First-principles data

| formula | space group | method | calculated band gap [eV] |
|---|---|---|---|
| Lu4Pt3P4 | P-43m | HSE06 hybrid DFT | 0.61 |
| SnAs | Pnnm | HSE06 hybrid DFT | 0.00 |